Simulation summary

DFT (PBE) run on VZrTiS6, sheet finished: average nearest-neighbour interatomic distance = 2.421 Å, thickness d from the bottommost to the topmost atom = 2.883 Å, lattice parameter a = 5.977 Å, average distance from the V site to its 6 nearest neighbors = 2.401 Å
DFT (PBEsol) run on ScBi2FeO6 (space group R3), +2% biaxial strain in the (0001) plane, other dimensions held (remark: not the ground state) finished: average nearest-neighbour interatomic distance = 2.062 Å, distance from iron to the closest atom in its first coordination shell = 1.965 Å, distance from iron to the furthest atom in its first coordination sphere = 2.190 Å